clean Ta(110), surface Ta atom (bonded to H and 10 Ta; level with the adsorbate-free surface's top heavy atom; one of 2 alike) beside reacted C2H4 (split into C2H2 (on Ta) and 2 × H (on Ta)), surface coverage 0.81 nm⁻²
functional: r²SCAN+rVV10
remark: other products may be lower
r(Ta-H): 1.92 Å
min. Ta-Ta bond distance: 2.76 Å
maximum Ta–Ta bond length: 3.28 Å